The (01-12) facet of Rb3Cr(OH)6 (R-3c) (outermost layer half a plane of Rb, subsurface H, from the bulk band edges) was studied in r²SCAN+U, where its electron affinity equals 0.1 eV.

A Ca antisite on the Sb site in CaAgSbTe3 (P2_1/m) was studied in DD-RSH-CAM, where its transition level above valence band (0/-1) equals 0.00 eV and its transition level below conduction band (0/-1) equals 1.23 eV.

Within r²SCAN with HSE06 band edges, interstitial H in monoclinic Y4Al2O9 (growth conditions giving the lowest defect formation energy) (remark: further charges may be stable) is found to have a formation energy with Fermi level at valence band top (charge +1) of -2.46 eV and a formation energy with Fermi level at valence band top (charge -1) of 5.25 eV.

Within HSE06 hybrid DFT, the (110) facet of inverse spinel NiAl2O4 (P4_122) (outermost layer Al, subsurface 2 O, from the bulk band edges) is found to have an electron affinity of 1.1 eV.

Within r2SCAN meta-GGA, the (010) facet of La4CuO7 (C2/m) (outermost layer La4CuO7, subsurface La4CuO7, from the bulk band edges) is found to have an ionization energy of 3.8 eV.

The random-alloy phase of Ag0.367Pt0.633S (P4_2/mmc) was studied in r2SCAN meta-GGA, where its volume equals 20 Å³/atom.

Within r²SCAN+rVV10 with HSE06 band edges, a Te interstitial in ordered Hg0.125Cd0.875Te (F-43m) is found to have an emission width at 300 K (electron capture at charge +1) of 0.21 eV.

The (0001) surface of Y6RuO12 (R-3) (ending in 3 O over 3 O and 3 Y) was studied in r2SCAN meta-GGA, where its moment within spheres of topmost atoms (Ru) equals 0.57 μB.

Within r²SCAN+rVV10, the random-alloy phase of Ca0.267In0.733Te (Fm-3m) is found to have a volume of 31 Å³/atom.

The (001) surface of AgInTe2 (I-42d) (ending in half a plane of Te over AgIn) was studied in r²SCAN+rVV10, where its surface energy equals 0.6 J/m2.

Within r²SCAN with HSE06 band edges, Sn vacancy in Ta2RuPtSn2 (I-42d) (in the growth that favours it most) (remark: further charges may be stable) is found to have a formation energy with Fermi level in mid gap of 4.50 eV.

W-site Re in W2MoSe2S4 (P-6m2) was studied in r²SCAN+rVV10 with HSE06 band edges (remark: further charges may be stable), where its unpaired electrons (charge +1) equals 0.00 and its unpaired electrons (charge 0) equals 1.